DFT results

| compound | space group | theory | volume [Å³/atom] |
|---|---|---|---|
| Pt2ZnSi2 | C2/m | PET-OMat-S (machine-learned potential) | 16.4 |